Simulation summary

[PBEsol] LaAsO in Cmcm: net spin moment = 0.00 Bohr magnetons per atom
[vdW-DF3-opt2] La4S2Br3 in P-3m1, #164: net spin moment = 0.00 Bohr magnetons per atom
[r2SCAN] HfPo7O16 in C2/c, #15: net spin moment = 0.00 Bohr magnetons per atom
[r2SCAN+rVV10] silver mercury titanium sulfide Ag2HgTiS4 in Pmn2_1, #31: net spin moment = 0.00 Bohr magnetons per atom